{"compound": "a free-standing (001) film of 6 cation layers cut from polar orthorhombic (Pca21) ZrO2", "system": "polar axis c, 1×2 cell, with 3 × (OH⁻ added on the positive face and H⁺ added on the negative face) per 53 Å² cell", "method": "LDA on r2SCAN+rVV10 geometries", "remark": "not checked against measurements; includes the effect of the field from its faces' net charge; rough, as the bare film leaves this phase", "ΔE per surface charge pair added by H2O uptake, vs. the bare slab (negative if favorable) [eV]": -2.021}